[r²SCAN] SrLaNaSSe2 [Cmcm, #63]: hole eff. mass (directional harmonic avg.) = 0.950 m0